{"compound": "B1 MgO", "system": "Re_Mg center, net magnetization 2 μB (q = +1), 1 μB (q = 0)", "method": "DFT-r2SCAN", "remark": "such energies were too low in their lab check", "vertical optical emission energy, conduction band to defect, charge +1 before capture [eV]": 0.64, "vertical optical ionization energy, electron to the conduction band, initial charge state 0 [eV]": 2.99, "vertical photoluminescence energy for hole capture at charge 0 [eV]": 2.71, "vertical valence-band-to-defect transition energy, initial charge +1 [eV]": 5.05}